compound & case & functional & remark & result \\
\hline
a shorted capacitor of polar (Pca21) Hf0.5Zr0.5O2 (001) between W(110) electrodes & 8 cation planes thick, ordered alloy, bcc W strained to fit the film, abrupt single-domain model, polarization counted from cubic fluorite, with 1/2 F added for each outermost cation at its top interface, polarized toward the top interface, at the interface that the polarization points toward & r²SCAN+rVV10 & not checked against measurements; the film reconstructed here & density of atomic contacts across the interface between film-side O and electrode-side W 13.9 per nm²; closest O(film)···W(electrode) contact 2.04 angstrom; average O(film)–W(electrode) bond length 2.18 angstrom; density of atomic contacts across the interface between film-side Zr and electrode-side W 13.9 per nm²; closest Zr(film)···W(electrode) contact 2.92 angstrom; average Zr(film)–W(electrode) bond length 3.31 angstrom \\
short-circuited capacitor of (001)-oriented monoclinic ZrO₂ (space group P21/c) with (110)-oriented tungsten electrodes & 8 cation planes thick, clamped to the polar phase's lattice, twofold axis a along the polar phase's long axis, bcc W strained to fit the film, abrupt single-domain model, at the wider of its two interfaces & r²SCAN+rVV10 & not checked against measurements; the film reconstructed here & density of atomic contacts across the interface between film-side O and electrode-side W 15.0 per nm²; closest O(film)···W(electrode) contact 2.02 angstrom; average O(film)–W(electrode) bond length 2.19 angstrom; density of atomic contacts across the interface between film-side Zr and electrode-side W 32.5 per nm²; closest Zr(film)···W(electrode) contact 2.74 angstrom; average Zr(film)–W(electrode) bond length 3.39 angstrom \\
short-circuited W(110)/HfO₂(100)/W(110) capacitor with a tetragonal (P42/nmc) film & 8 cation planes thick, clamped to the polar phase's lattice, pseudocubic indices, fourfold axis in the plane along the polar phase's long axis, bcc W strained to fit the film, abrupt single-domain model, at the wider of its two interfaces & r²SCAN+rVV10 & not checked against measurements & density of atomic contacts across the interface between film-side O and electrode-side W 16.6 per nm²; closest O(film)···W(electrode) contact 2.09 angstrom; average O(film)–W(electrode) bond length 2.17 angstrom; density of atomic contacts across the interface between film-side Hf and electrode-side W 30.6 per nm²; closest Hf(film)···W(electrode) contact 2.88 angstrom; average Hf(film)–W(electrode) bond length 3.36 angstrom \\